Simulation summary

langasite-type Mn$_3$Pb$_3$P$_2$TeO$_{14}$, neutral missing Pb atom, 46-site supercell by DFT-r2SCAN (remark: not the ground state) => total spin moment m$_s$ of the cell 28 μ_B, largest on-site spin moment 4.218 μ_B
ordered Mg$_{1.5}$Cd$_{0.5}$SnO$_4$ (Imm2, #44), neutral Cd-on-Sn antisite defect, 28-site supercell by AM05 (remark: doubtful: the moment doesn't fit the electron count, so bands are partly filled on this k-mesh) => total spin moment m$_s$ of the cell 1.721 μ_B, largest on-site spin moment 0.247 μ_B
Pb$_3$Ca$_5$ (P6$_3$/mcm, #193), (10$\bar{1}$1) face, film thickness 13.0 Å by DFT-HSE06 => workfunction 2.75 eV
AgZrHfMg, thin (110)-oriented layer, ~9 Å thick, outermost Ag replaced by Li by DFT-r2SCAN => N(E) within ~0.2 eV of E$_F$ 0.973 states/eV per atom
Al$_3$RuNb$_8$C$_4$ (Imm2, #44), Ta-on-Nb substitution (site 3 of 4), 12.5% Ta substitution by DFT-PBEsol => N(E) within ~0.4 eV of E$_F$ 0.415 states/eV per atom
HgZnS2, (110) film, about 8 Å thick (on the ordered crystal's own axes), with Se for the outermost S by DFT (LDA) => valence band maximum below the vacuum level 5.73 eV
ZnRbP (P6$_3$/mmc, #194) by optPBE-vdW (remark: doubtful: it includes the strain energy of another functional's geometry) => E$_f$ -0.50 eV per atom
NiPt$_2$Fe$_3$ (P4/mmm, #123), (101) face, film thickness 10.3 Å by DFT-HSE06 => workfunction 4.27 eV
ordered VSnS$_{1.5}$Se$_{2.5}$, neutral missing S atom (site 1 of 3) in a sheet, 36-atom simulation cell, with respect to the elemental phases by SevenNet-0 (machine-learned potential) => formation energy 1.20 eV
inverse spinel ferrosoferric oxide, Si-on-O substitution, 6.25% Si substitution by r2SCAN+rVV10 (remark: doubtful: the run may have ended in a false, metastable or unconverged electronic or spin state) => N(E) within ~0.4 eV of E$_F$ 0.512 states/eV per atom, DOS spin polarization near E$_F$ -73.63 %, total spin moment m$_s$ of the cell 52 μ_B, largest on-site spin moment 3.933 μ_B
GdPd2Si (Pnma), (100) surface, 7.3 Å film by DFT-HSE06 => computed band gap 0.00 eV
zinc orthosilicate (I$\bar{4}$2m, #121), (100) face, film thickness 4.7 Å by DFT (LDA) => valence band maximum below the vacuum level 7.89 eV
ordered Sr$_{0.75}$Ca$_{0.25}$F$_2$ (I4/mmm, #139), Na-on-Ca substitution, 1-in-4 replacement by DFT-PBEsol => total spin moment m$_s$ of the cell 0.978 μ_B, largest on-site spin moment 0.075 μ_B
Ga$_2$PdRhLa (I$\bar{4}$m2, #119), Ge-on-Ga substitution, 1-in-10 replacement by DFT-r2SCAN => substitution energy E$_{sub}$ -0.11 eV
Ru2Ir2Co5Pt (C2/m) by DFT-PBEsol => volume per atom 12.3 A^3/atom
Ga5AlP2Sb4 (P3m1), In substituting for Al, 1 in 4 by PET-OMat-S+D3(BJ) (machine-learned potential) => substitution energy E$_{sub}$ 0.34 eV
D022 VPt3 (I4/mmm), Au substituting for Pt (site 1 of 2), 1 in 24 by DFT-HSE06 => N(E) within ~0.4 eV of E$_F$ 0.533 states/eV per atom, DOS spin polarization near E$_F$ 32.63 %, total spin moment m$_s$ of the cell 10.59 μ_B, largest on-site spin moment 1.895 μ_B
CuTi$_3$ (Pm$\bar{3}$n, #223), neutral B in an interstitial position, titanium-rich, 32 atoms/cell by DFT-HSE06 (remark: doubtful: it includes the strain energy of another functional's geometry) => formation energy 0.75 eV
Pt$_6$Co$_5$W (Cmmm, #65), (010) face, film thickness 17.0 Å by DFT-HSE06 => workfunction 4.59 eV
Ru$_2$NbTi (P4/mmm, #123) by DFT-PBEsol => N(E) within ~0.2 eV of E$_F$ 0.806 states/eV per atom, shear modulus (VRH average) 83.05 GPa, Young's modulus (Voigt–Reuss–Hill average) 223.8 GPa, elastic constant C$_{11}$ 368.0 GPa, elastic constant C$_{12}$ 170.0 GPa, elastic constant C$_{13}$ 196.4 GPa
YAuSi (P-6m2), (11-20) surface, 6.4 Å film by DFT-PBEsol => workfunction 4.22 eV
FeLaCN (P4/nmm, #129), Ga-on-Fe substitution, 1-in-8 replacement by r2SCAN-L => N(E) within ~0.4 eV of E$_F$ 0.411 states/eV per atom, DOS spin polarization near E$_F$ -8.86 %, total spin moment m$_s$ of the cell 10.95 μ_B, largest on-site spin moment 1.914 μ_B
Cu2NiZnTe4 (I-42m), Se substituting for Te, 1 in 16 by DFT-HSE06 => substitution energy E$_{sub}$ -0.30 eV
CoBaF$_6$ (R$\bar{3}$m, #166), (11$\bar{2}$0) face, film thickness 3.6 Å by DFT-r2SCAN => E$_{surf}$ 0.32 J/m^2